DFT results

r2SCAN gives a neutral Ti-on-Nb antisite in HfNb2Ti3C6 in C2/m (36-atom cell) an average DOS within approximately ±0.4 eV of the Fermi level of 0.240 states/eV per atom.

PBEsol predicts that a Ti-for-Np substitution in tetragonal NpSi₃ in P4/mmm, tetragonal (1 out of 8) has an a-axis length of 3.957 Å, a c-axis length of 3.903 Å, an average distance from the impurity site to the 12 nearest atoms of 2.738 Å and a volumetric strain based on volume per atom of -1.622 %.

r2SCAN predicts that the (100) face of tetragonal IrMg₂Si₂ in P4/mbm, tetragonal (6.2 Å thick) has an average DOS within approximately ±0.2 eV of the Fermi level of 0.439 states/eV per atom.

PBEsol gives a Co-for-Rh substitution in rhombohedral RhBiF₆ in R3̄, rhombohedral (1 out of 4) (remark: doubtful) a calculated maximum gap around the Fermi energy of 1.152 eV.

r2SCAN+rVV10 predicts that a neutral vacant Mo site (site 1 of 3) in trigonal VMo₃Se₄Te₄ in P3m1, trigonal (supercell size: 36 atoms) has a cell spin magnetic moment of 3.006 Bohr magnetons and a maximum spin magnetic moment on a single atom of 1.115 Bohr magnetons.

PBEsol predicts that cubic Fe₃MnNb₄ in Im3̄m, cubic has an average volume per atom of 13.9 A^3/atom.

HISS gives the (110) surface of Sc5CN4 in I4/m (10.1 Å film) a calculated band gap of 0.00 eV.

r2SCAN predicts that an In-for-Ni substitution in cubic nickel orthogermanate (Ni₂GeO₄) in Fd3̄m, cubic (1 out of 8) (remark: doubtful: the moment doesn't fit the electron count, so bands are partly filled on this k-mesh) has a cell spin magnetic moment of 13.29 Bohr magnetons and a maximum spin magnetic moment on a single atom of 1.663 Bohr magnetons.

HSE06 gives the (0001) face of rhombohedral Ir₃Ta in R3̄m, rhombohedral (17.8 Å thick) a workfunction of 5.55 eV.

optB86b-vdW gives the (110) surface of Ru2NiAl2 in I4mm (8.3 Å film) a workfunction of 5.01 eV.

PBEsol predicts that orthorhombic Ni₄Co₂Fe₃Mn in Pmm2, orthorhombic (remark: doubtful) has a polycrystalline Poisson's ratio ν (Hill average) of 0.268, a longitudinal wave velocity of the polycrystalline aggregate of 6.319 km/s, a speed of sound (shear waves, polycrystal) of 3.559 km/s and an elastic-constant Debye temperature T_D of 537.0 K.

DD-r2SCANH+SOC gives monoclinic SnHfS₄ in C2/m, monoclinic a calculated maximum gap around the Fermi energy of 1.234 eV and a calculated energy separation between the highest filled and lowest empty states of 1.234 eV.

HSEsol gives the (010) face of monoclinic InHg₂AgS₄ in Cm, monoclinic (6.2 Å thick) a calculated band gap of 2.24 eV.

HSEsol gives Zr substituting for V in A15 V3Ir in Pm-3n (1 in 24) an average DOS within approximately ±0.4 eV of the Fermi level of 0.415 states/eV per atom.

HSE06 gives a Te-for-Se substitution (site 2 of 2) in tetragonal CuY₈Se₇ in I4/mmm, tetragonal (1 out of 14) an average DOS within approximately ±0.4 eV of the Fermi level of 0.391 states/eV per atom.

SevenNet-l3i5 (machine-learned potential) gives the (11-20) surface of YNi4GaAl2 in R-3m (8.0 Å film) a surface energy γ of 1.31 J/m^2.

HSEsol predicts that a thin (0001)-oriented layer of Pd₆La₂P (slab thickness of about 11 Å, indexed in the ordered cell, Pd atoms nearest the surface replaced with Pt) (remark: doubtful: this k-mesh is coarse for a metal) has a workfunction of 4.44 eV.

r2SCAN gives a Hf-for-Au substitution in tetragonal Au₄Ti in I4/m, tetragonal (dopant: Hf, 25%) a c-axis length of 3.398 Å, an average distance from the impurity site to the 12 nearest atoms of 3.003 Å and a volumetric strain based on volume per atom of 6.289 %.

HSEsol predicts that a thin (100)-oriented layer of Al₂SrTe₄ (slab thickness of about 12 Å, indexed in the ordered cell, Te atoms nearest the surface replaced with S) has a calculated minimum vertical band gap of 2.757 eV.

PBEsol predicts that a Ni-for-Co substitution (next to 5 Hf and 2 Zr) in orthorhombic Co₂ZrHf₃ in Pmc2₁, orthorhombic (1 out of 8) has an energy of substitution of -0.04 eV.

r2SCAN predicts that a (010) film of CoPt3Ni3 (about 7 Å thick (on the ordered crystal's own axes), with Pd for the outermost Pt) has a calculated band gap of 0.00 eV.

r2SCAN gives the (10-10) surface of Sr2Mg6Zn3 in P-62m (14.7 Å film) a surface energy γ of 0.68 J/m^2.

r2SCAN gives the (100) face of layered perovskite SRO214 (3.8 Å thick) a surface energy γ of 1.00 J/m^2.

r2SCAN gives the (100) surface of V2Mo13 in P-1 (10.2 Å film) an average DOS within approximately ±0.2 eV of the Fermi level of 0.680 states/eV per atom.

HSE12s gives a Hf-for-Sc substitution in trigonal In₄Pd₂Sc₃ in P3, trigonal (1 out of 9) an average DOS within approximately ±0.4 eV of the Fermi level of 0.313 states/eV per atom.

HSE06 gives the (112̄0) face of rhombohedral CuLa₂Si in R3m, rhombohedral (4.2 Å thick) a workfunction of 2.74 eV.

PBEsol gives a neutral vacant Sc site in orthorhombic CuScB in Cmcm, orthorhombic (supercell size: 30 atoms) an average DOS within approximately ±0.4 eV of the Fermi level of 0.425 states/eV per atom.

r2SCAN gives tetragonal Cu₄Rh in I4/m, tetragonal a c-axis length of 3.683 Å.

r2SCAN gives the (111) face of cubic Sn₃Yb in Pm3̄m, cubic (5.3 Å thick) a workfunction of 3.57 eV.

r2SCAN predicts that a Se-for-Sb substitution (13-fold site) in rhombohedral Fe₃Ti₂Sb₂ in R3m, rhombohedral (1 out of 8) has an a-axis length of 4.288 Å, a c-axis length of 20.62 Å, an average distance from the impurity site to the 13 nearest atoms of 2.812 Å and a volumetric strain based on volume per atom of 6.094 %.

HSE06 predicts that the (001) face of monoclinic InAgBaP₂ in C2/m, monoclinic (9.1 Å thick) has a calculated band gap of 0.98 eV.

r2SCAN gives a Zr-for-Ta substitution in tetragonal TaVO₄ in I4₁md, tetragonal (1 out of 6) a cell spin magnetic moment of 11 Bohr magnetons and a maximum spin magnetic moment on a single atom of 1.634 Bohr magnetons.